Simulation summary

r2SCAN+rVV10 run on rhombohedral RbTbS2(0001) covered by trigonal TiS2(0001) finished: ideal work of separation = 0.45 J/m², shortest nearest-neighbour distance across the interface = 3.21 Å, interface dipole potential = 3.99 eV
r2SCAN meta-GGA run on amorphous Zr0.6Si0.4O2 on monolayer WSe2 (remark: a learned potential made the glass; this method failed its lab check) finished: insulator mass density ρ = 3.829 g/cc, insulator's high-frequency relative permittivity ε_∞ = 3.316
r2SCAN+rVV10 with HSE06 band edges run on Pnnm RuSb2(101) on Ia-3 Sc2O3(100) finished: E_v(film) - E_v(substrate) = 3.07 eV, E_c(film) - E_c(substrate) = -2.10 eV
r2SCAN meta-GGA run on amorphous Al2O3 covered by largely disordered PbW (remark: a learned potential made the glass) finished: separated-electrode WF = 3.964 eV, unrelaxed interfacial separation energy per unit area = 0.650 J/m²
r2SCAN+rVV10 with HSE06 band edges run on tetragonal Ta2Se(001)/GaSe(0001) [P63/mmc] stack (remark: this method failed a lab check: a barrier's change between two metals on one substrate) finished: φ_Bn = 0.22 eV, φ_Bp = 1.58 eV
r2SCAN meta-GGA run on Al in place of Si at the interface of NiSi2(110) on Si(110), 1.59×10¹⁴ per cm² (remark: an idealized interface; this method failed its lab check) finished: change in n-type Schottky barrier height (doped − undoped) = -0.02 eV
r2SCAN+rVV10 run on chalcopyrite MgGeP2(100) covered by orthorhombic AgCu2PS4(110) finished: ideal work of separation = 0.50 J/m², shortest nearest-neighbour distance across the interface = 2.14 Å, interface dipole potential = -0.30 eV
dielectric-dependent PBE0 run on amorphous P0.8Be0.2O2.2 on an InAlAs2 substrate (remark: a learned potential made the glass; this method failed its lab check) finished: calculated forbidden gap width of the dielectric = 9.479 eV
r2SCAN meta-GGA run on ZrSi2(010)/Si(001) interface with B substituted for Si, areal density 0.42 × 10¹⁴ cm⁻² (remark: an idealized interface; this method failed its lab check) finished: change in n-type Schottky barrier height (doped − undoped) = 0.08 eV
r2SCAN+rVV10 run on Sr(001) on a Ta2C(0001) substrate finished: ideal work of separation = 1.82 J/m², adhesion energy W_ad (capped at twice the metal's surface energy) = 0.84 J/m², Young contact angle θ_Y = 0 °, interface spacing = 2.97 Å
r2SCAN+rVV10 run on RuAl(110)/ML BiOBr contact finished: unrelaxed separation energy per unit area = 0.533 J/m², interface distance d = 2.785 Å, contact work function = 4.816 eV, vacuum-level shift ΔE_vac upon sheet adsorption = -0.419 eV
r2SCAN meta-GGA run on CaAg on AlAs(001) finished: interfacial energy σ = -0.73 J/m²
r2SCAN+rVV10 with HSE06 band edges run on TiO2(100) [P42/mnm] on a sodalite-type Ca4Al6O13(100) substrate finished: E_v(film) - E_v(substrate) = -0.80 eV, E_c(film) - E_c(substrate) = -3.02 eV
r2SCAN+rVV10 with HSE06 band edges run on vertical In2Se3-oct/GeS heterostructure of monolayers (remark: unreliable, as it has next to no gap; this method failed a lab check: barrier for holes) finished: E_v(bottom layer) - E_v(top layer) = 1.143 eV
r2SCAN with HSE06 band edges run on CaSi on CdTe(001) (remark: this method failed a lab check: a barrier's change between two contacts on one III–V crystal; this method failed a lab check: a barrier's change between two nitrides or other such compounds on Si or Ge) finished: φ_Bn = 0.00 eV, φ_Bp = 1.24 eV
HSE06 hybrid DFT run on cubic BP(110) on a cubic GaN(110) substrate finished: E_v(film) - E_v(substrate) = 2.10 eV
r2SCAN+rVV10 run on monoclinic TaSb2(001) covered by tetragonal Nb5Ge3(101) finished: ideal work of separation = 3.71 J/m², shortest nearest-neighbour distance across the interface = 2.57 Å, contact potential difference V_CPD = 0.02 eV
r2SCAN+rVV10 run on I4/mcm AgAuF4(100) on Cmc21 SrBi2Ta2O9(100) finished: shortest nearest-neighbour distance across the interface = 2.37 Å, interface dipole potential = -0.07 eV
r2SCAN meta-GGA run on Te in place of Ge or Si at the interface of Ge on Si(110), 0.8×10¹⁴ per cm² finished: interfacial segregation energy (Si bulk reference) = -0.16 eV, interfacial segregation energy (Ge bulk reference) = 0.05 eV
HSE06+SOC run on AlP/Al0.6875Ga0.3125P on GaAs(001) finished: E_c(second layer) - E_c(first layer) = 0.160 eV, E_v(first layer) - E_v(second layer) = -0.208 eV, calculated E_g(first layer) = 1.886 eV, calculated E_g(second layer) = 1.838 eV
r2SCAN meta-GGA run on interface between TiSi(101) and Si(001) (remark: an idealized interface; this method failed its lab check) finished: n-type SBH = 0.44 eV, Schottky barrier height for holes = 0.34 eV
r2SCAN meta-GGA run on TiN/AlGaN2(000-1) interface finished: interfacial energy σ = 1.18 J/m²
r2SCAN meta-GGA run on Nb on amorphous HfO2 (remark: a learned potential made the glass) finished: separated-electrode WF = 3.811 eV, unrelaxed interfacial separation energy per unit area = 3.098 J/m²
dielectric-dependent PBE0 run on amorphous Ca2Ga2O5 on a 4H-SiC substrate (remark: a learned potential made the glass) finished: calculated forbidden gap width of the dielectric = 5.320 eV